Calculated properties

RPBE//rev-vdW-DF2 run on loss of one H atom from adsorbed CH3CCHC(CH3)O to the Mo(110) surface, leaving CH3CCHC(CH2)O* and H* (remark: not checked against measurements) finished: energy of reaction with all species adsorbed separately = -0.35 eV
PBE0-D3(BJ) on r2SCAN+rVV10 geometries run on regular-density glassy SiO2 (structure created by bond switching), reaction Si-O + H2O → Si-OH + H-O of one molecule with one Si-O bond, for one representative 1.62 Å Si–O bond, attacked Si coordinated by 4 O, leaving O by 2 Si, Si–O–Si angle 157° (remark: the same calculation in r2SCAN+rVV10 missed its lab check on reaction energies; the glass is a bond-switching model) finished: E(product) − E(empty glass) − E(free molecule) = 0.63 eV
r2SCAN+rVV10 run on bare ruthenium(0001), reaction [C7H5O]* + HfCp(NMe2)3 → NMe2* + [C7H5O]Hf(C5H5)(NMe2)2* (HfCp(NMe2)3 = (cyclopentadienyl)tris(dimethylamido)hafnium) at a full inhibitor layer of benzaldehyde (bound by benzaldehyde → C7H5O* + ½ H2; 2.5 per nm²), less one molecule per cell,, slab cell with a surface area of 1.57 nm² (remark: not checked against measurements) finished: E(adsorbed products) − E(separated reactants) = -1.42 eV